Computed values

At the HSE level, ordered Sr0.75Ca0.25O (space group No. 65) shows a calculated energy band gap of 4.80 eV.
At the HSE level, Pb3CdSe4 (space group P4/mmm) (+2% biaxial strain in the (100) plane) shows a calculated energy band gap of 0.47 eV.
At the GGA-PBEsol level, ordered CdS0.5Se0.5 (space group No. 156) ([11-20]–[1-100] shear strain: +2.25%) shows a calculated energy band gap of 0.57 eV.
According to SCAN+rVV10, CaHfCl6 (space group R-3) has a calculated energy band gap of 4.45 eV.
At the SCAN level, HfTiRhAg3 (space group P4mm) shows a calculated energy band gap of 0.00 eV.
At the r²SCAN level, In6PBi2Sb3 (space group No. 8) (+2% [001] uniaxial strain) shows a calculated energy band gap of 0.00 eV.
According to GW (G₀W₀@HSE06), Sn2HfF8 (tin hafnium fluoride) (space group No. 12) (+1.5% isotropic strain within the (001) plane) has a calculated energy band gap of 6.97 eV.
At the HSE level, CsH5P2O8 (space group P-1) (+3% biaxial strain in the (100) plane) shows a calculated energy band gap of 7.59 eV.